Calculated properties

Formula  Space group  Case  Functional  Remark  Result
orthorhombic WSSe  No. 62  2D slab, N = 3 layers  HSE06+D3(BJ)  -  electron affinity χ 3.6 eV
trigonal NbVI<sub>6</sub>  No. 162  neutral vanadium self-interstitial, 24-atom supercell  HSE06+D3(BJ)  doubtful: the run may have ended in a false, metastable or unconverged electronic or spin state  theoretical highest occupied to lowest unoccupied eigenvalue gap 0.000 eV
rhombohedral ScHCl  No. 166  neutral point defect Cl<sub>i</sub>, 24-atom supercell, elemental reference states  vdW-DF3-opt2  doubtful: it includes the strain energy of another functional's geometry  ΔE<sub>f</sub> 1.2 eV
tetragonal Hf<sub>2</sub>TiTaN  No. 123  -  r²SCAN+SOC  -  N(E) within ~0.4 eV of E<sub>F</sub> 0.656 states/eV per atom
orthorhombic ZnCd<sub>3</sub>Se<sub>4</sub>  No. 38  -  B1WC  -  median energy of optical excitations 5.767 eV
monoclinic RbSiH<sub>3</sub> (001)  No. 11  film thickness 13.2 Å  HISS+SOC  -  VBM depth below vacuum 5.0 eV
tetragonal Ca<sub>2</sub>Pt<sub>3</sub>NiGe<sub>4</sub>  No. 115  neutral point defect Ni<sub>Pt</sub> (5-fold site), 30-atom supercell  r²SCAN+rVV10  -  N(E) within ~0.4 eV of E<sub>F</sub> 0.471 states/eV per atom
trigonal Ag<sub>3</sub>O  No. 162  neutral point defect Va<sub>O</sub>, O-rich case, periodic cell with 24 atoms  r²SCAN+D4  -  ΔE<sub>f</sub> 0.9 eV
monoclinic Li<sub>3</sub>AgCu<sub>2</sub>P<sub>2</sub>S<sub>8</sub>  No. 5  -  PBEsol  -  volume 19 Å3/atom
orthorhombic CoIn<sub>2</sub> (010)  No. 70  film thickness 7.0 Å  HSE06  doubtful: it includes the strain energy of another functional's geometry  surface energy per unit area 0.0 J m⁻²
Au9In3BiSb2  R3  -  PBEsol  -  E<sub>f</sub> -0.1 eV atom⁻¹
Fe5Al8  I-43m  Ni substituting for Fe (12-fold site), 1 in 10  SOGGA11  -  N(E) within ~0.4 eV of E<sub>F</sub> 0.589 states/eV per atom; spin polarization ratio near the Fermi energy -47.42 %; total spin moment m<sub>s</sub> of the cell 12.59 Bohr magnetons; maximum site-projected spin moment 1.765 Bohr magnetons
orthorhombic YHfNi<sub>2</sub>Al<sub>4</sub> (010)  No. 38  film thickness 10.1 Å  AM05  -  electron work function 3.8 eV
orthorhombic Cd<sub>2</sub>Zn<sub>4</sub>S<sub>3</sub>Se<sub>3</sub>  No. 25  -  DD-RSH-CAM  -  theoretical maximum gap around the Fermi energy 2.619 eV; theoretical highest occupied to lowest unoccupied eigenvalue gap 2.619 eV
hexagonal Y<sub>3</sub>PtIn<sub>5</sub> (10-10)  No. 189  film thickness 12.8 Å  r2SCAN  -  average distance from each atom to its closest neighbor 2.896 angstrom; distance between the top and bottom atomic planes of the slab 11.33 angstrom; shortest nearest-neighbor distance 2.798 angstrom
NiAs-type PtSn  No. 194  point defect Ti<sub>Pt</sub>, 1/16 substitution  r²SCAN-L  doubtful: it includes the strain energy of another functional's geometry  substitutional energy 1.1 eV
UReB4  Cmmm  (010) surface, 4.6 Å film  HSE06  -  electron work function 3.2 eV
monoclinic VNbO<sub>4</sub> (001)  No. 13  film thickness 5.0 Å  HSE06  -  net magnetization 0.3 Bohr magnetons per atom
tetragonal BaMgAu (101)  No. 129  film thickness 7.9 Å  r²SCAN+SOC  -  N(E) within ~0.2 eV of E<sub>F</sub> 0.666 states/eV per atom
monoclinic InAl<sub>4</sub>As<sub>3</sub>Sb<sub>2</sub> (010)  No. 8  film thickness 8.4 Å  rVV10  -  VBM depth below vacuum 5.2 eV
monoclinic In<sub>2</sub>Ga<sub>3</sub>P<sub>3</sub>S<sub>3</sub>  No. 6  neutral point defect Va<sub>Ga</sub> (next to 4 P), 33-atom supercell, elemental reference states  BEEF-vdW  doubtful: it includes the strain energy of another functional's geometry  ΔE<sub>f</sub> 4.1 eV
monoclinic Ni<sub>7</sub>Li<sub>4</sub>Cu  No. 6  -  PBEsol  -  N(E) within ~0.4 eV of E<sub>F</sub> 1.019 states/eV per atom; spin polarization ratio near the Fermi energy -30.69 %; maximum site-projected spin moment 0.410 Bohr magnetons; mixing energy relative to Ni<sub>7</sub>Cu<sub>5</sub> and Ni<sub>7</sub>Li<sub>5</sub> in the Pmm2 structure -13.90 meV/atom
SrCu3  C2/m  Ca substituting for Sr (20-fold site), 1 in 9  r²SCAN+D3(BJ)  -  N(E) within ~0.4 eV of E<sub>F</sub> 0.425 states/eV per atom
monoclinic NaIn<sub>2</sub>GaI<sub>4</sub>  No. 10  neutral point defect Na<sub>Ga</sub>, 32-atom supercell  sX-LDA  -  theoretical maximum gap around the Fermi energy 1.802 eV; theoretical highest occupied to lowest unoccupied eigenvalue gap 1.802 eV
orthorhombic Sb<sub>2</sub>OS<sub>2</sub>  No. 36  -  HSEsol  -  theoretical smallest direct gap 1.087 eV
ZrS2Br2  -  Sb substituting for S (site 1 of 2) in a sheet, 8.33% Sb  WC  -  total spin moment m<sub>s</sub> of the cell 1 Bohr magnetons; maximum site-projected spin moment 0.462 Bohr magnetons
monoclinic Cs<sub>4</sub>AsP<sub>5</sub>  No. 8  -  HSE06  -  theoretical E<sub>g</sub> 1.4 eV
monoclinic Ba<sub>2</sub>SnBi<sub>2</sub>  No. 9  point defect Sr<sub>Ba</sub> (7-fold site), 1/12 substitution  r2SCAN  -  a-axis lattice constant 4.721 angstrom; b 22.69 angstrom; lattice parameter c 7.539 angstrom; doped-site bond distance d<sub>avg</sub>, averaged over the 7 nearest neighbours 3.582 angstrom; atomic volume change ΔΩ/Ω<sub>0</sub> -0.731 %
monoclinic Ge<sub>2</sub>STe (010)  No. 11  film thickness 8.0 Å  LDA  -  electron affinity χ 4.3 eV
triclinic CuI<sub>3</sub>  No. 2  neutral point defect O<sub>i</sub>, Cu-rich case, periodic cell with 32 atoms  MACE-MPA-0 (machine-learned potential)  doubtful: it relaxed to a cell whose proportions differ from the given one's by over 8%  ΔE<sub>f</sub> -0.2 eV
monoclinic RhCo<sub>3</sub>Ni<sub>2</sub>Al<sub>6</sub>  No. 12  -  r2SCAN  -  theoretical E<sub>g</sub> 0.0 eV
Hf<sub>3</sub>Ti<sub>2</sub>Se<sub>8</sub>Te<sub>2</sub>  -  point defect Sb<sub>Se</sub> (site 1 of 8) in a sheet, 1/16 substitution  LDA  doubtful: it includes the strain energy of another functional's geometry  substitutional energy 2.0 eV